Calculated properties

PBEsol on HSE06 geometries run on wurtzite AlN (P63mc), Pd on Al's site, charge -2, spin 1/2, about Cs symmetry, nucleus: Al with 4 N at 1.89 Å, 5.04 Å from the atom with the most spin (remark: the isotropic part lacks core polarization) finished: ²⁷Al isotropic hyperfine coupling constant = 13.1 MHz, ²⁷Al dipolar hyperfine coupling b (A_∥ = a_iso + 2b) = 1.17 MHz